Calculated properties

W(110) (clean surface), reaction Mo(cht)(CO)3 → C10H7MoO3* + H* (by C-H scission; Mo(cht)(CO)3 = tricarbonyl(cycloheptatriene)molybdenum) at a full inhibitor layer of aniline (bound by aniline → C6H6N* + ½ H2; 2.7 per nm²), less one molecule per cell,, 1.48 nm² supercell, gas pressure 10 Pa by transition-state theory on r2SCAN+rVV10 (remark: not checked against measurements; assumes that the H is carried off; with estimated vibrations) -> log₁₀ of the net reaction rate per surface site (s⁻¹) at 150 °C, side reactions ignored 4.2, log₁₀ of the net reaction rate per surface site (s⁻¹) at 250 °C, side reactions ignored 4.1, log₁₀ of the net reaction rate per surface site (s⁻¹) at 350 °C, side reactions ignored 4.1
Cu(111) (clean surface), reaction [C4H9S]* + SiH3(NSi2H6) → NSi2H6* + [C4H9S]SiH3 at a full inhibitor layer of butanethiol (bound by BuSH → C4H9S* + ½ H2; 6.1 per nm²), less one molecule per cell,, 1.48 nm² supercell, gas pressure 10 Pa by transition-state theory on rev-vdW-DF2//r2SCAN+rVV10 (remark: not checked against measurements; an unconfirmed saddle; other bonds change too; with estimated vibrations) -> log₁₀ of the net reaction rate per surface site (s⁻¹) at 150 °C, side reactions ignored -25.1, log₁₀ of the net reaction rate per surface site (s⁻¹) at 250 °C, side reactions ignored -20.7, log₁₀ of the net reaction rate per surface site (s⁻¹) at 350 °C, side reactions ignored -17.7
pristine TiN(100), reaction [C3H5O]* + Ru(EtCp)2 → EtCp* + [C3H5O]Ru(EtCp)* (Ru(EtCp)2 = bis(ethylcyclopentadienyl)ruthenium) at a full inhibitor layer of acetone (bound by acetone → C3H5O* + ½ H2; 3.4 per nm²), 1.78 nm² supercell, gas pressure 10 Pa by transition-state theory on optB88-vdW//r2SCAN+rVV10 (remark: not checked against measurements; from a constrained structure, not a true saddle; the final products' energy is unknown; with estimated vibrations) -> log₁₀ of the net reaction rate per surface site (s⁻¹) at 150 °C, side reactions ignored -47.5, log₁₀ of the net reaction rate per surface site (s⁻¹) at 250 °C, side reactions ignored -38.6, log₁₀ of the net reaction rate per surface site (s⁻¹) at 350 °C, side reactions ignored -32.5
amorphous Al2O3 with 7.2 OH per nm², carrying the product of Ru(chd)(CO)3 → Ru(chd)(CO)2* + CO, reaction Ru(chd)(CO)2* + H2 → Ru(chd)(CO)2(H2) (which leaves the surface), 1.11 nm² cell, gas at 10 Pa by transition-state theory on r2SCAN+rVV10 (remark: not checked against measurements; one patch of a glass that a learned potential made; the saddle may be that of another motion; the slab has a lower form) -> log₁₀ of the net reaction rate per surface site (s⁻¹) at 150 °C, side reactions ignored -4.0, log₁₀ of the net reaction rate per surface site (s⁻¹) at 250 °C, side reactions ignored -2.4, log₁₀ of the net reaction rate per surface site (s⁻¹) at 350 °C, side reactions ignored -1.3, log₁₀ of the net reaction rate per surface site (s⁻¹) at 450 °C, side reactions ignored -0.5